1. GeSc2Se2Te2, two-dimensional structure, bilayer, 0° twist, Se atop Te: LDA interlayer binding energy of the bilayer 0.112 J/m^2